Compound  Symmetry  Method  Mean ε2 of the transitions between bands from 800 to 2500 nm  Mean absorption of a small sphere in water from 700 to 1350 nm [μm² per μm³]  Mean absorption of a small sphere in water from 400 to 700 nm [μm² per μm³]
CaNi2Si (calcium nickel silicide)  Cmcm  DFT-r2SCAN  18.9  5.9  24.5
B2 MgAg  Pm-3m  DFT-r2SCAN  10.3  3.1  11.2
Zn-Al compound ZnAl  P63/mmc  DFT-r2SCAN  91.6  1.1  3.2
Li2PtSi  P63/mmc  DFT-r2SCAN  8.0  11.6  25.5
BaOsO3  Pm-3m  DFT-r2SCAN  14.0  20.9  13.7
Sr-Pd-Cd compound Sr2Pd2Cd  Immm  DFT-r2SCAN  23.3  8.6  29.8
Ca-Rh-In compound CaRhIn2  Cmcm  DFT-r2SCAN  29.0  5.6  22.0
Li-Ni-Ga compound Li2NiGa  F-43m  DFT-r2SCAN  25.1  3.7  26.2
YMo6Se8 (yttrium molybdenum selenide)  R-3  DFT-r2SCAN  3.8  1.4  6.9
Li-Lu-Ir compound Li7Lu2Ir3  P4/mmm  DFT-r2SCAN  30.6  5.2  36.5